Calculated properties

Cr1 Nb1 Se4, two-dimensional crystal | HSEsol (remark: doubtful: this k-mesh is coarse for a metal) | electron work function: 5.36 eV
Mo1 Ta1 W1 (110) (Fmm2, #42), 5.3 Å film | PBE | electron work function: 4.12 eV